crystal & space group & measured & theory & ΔH$_{f}$ [eV/atom] \\
\hline
BaCa7N4Br4 & R3m & - & r²SCAN & -1.58 \\
Ti5S6 & P-3m1 & - & r2SCAN+rVV10 & -1.60 \\
Rb3Sc2AlF12 & P-1 & - & r²SCAN & -3.82 \\
ZnB6N6 & Pmm2 & - & r²SCAN & -1.20 \\
Ba$_{4}$Ag$_{3}$Si$_{20}$ & P$\bar{4}$3n & - & r²SCAN & -0.15 \\
SbTe & Pm & - & r2SCAN+rVV10 & -0.08 \\
WMo2C2O2 & R-3m & - & PBEsol & -0.98 \\
Ba$_{3}$Y$_{2}$O$_{5}$F$_{2}$ & I4/mmm & - & r²SCAN & -3.58 \\
KBaBiSnO$_{6}$ & F$\bar{4}$3m & - & r²SCAN & -1.84 \\
Fe$_{2}$O$_{3}$ (diiron trioxide) & C2/m & Fe2O3 (α, R-3c): formation enthalpy = -196.5 kcal/mol (298 K) & r2SCAN+U+rVV10 & -1.66 \\
LiAlSi$_{2}$N$_{4}$ & I$\bar{4}$ & - & r²SCAN & -1.36 \\
KTi2W5Bi & P4/nmm & - & r2SCAN+rVV10 & -0.10 \\
Ni$_{5}$Pt$_{3}$O$_{12}$ & R$\bar{3}$ & - & r²SCAN & -0.90 \\
La2O2(CO3) & C2/c & - & SCAN & -3.09 \\
Cu$_{2}$WMoO$_{8}$ & C2/m & - & r²SCAN & -1.66 \\
Hg$_{2}$SO$_{3}$F$_{4}$ & P2$_{1}$/c & - & HSE06+D3 & -1.40 \\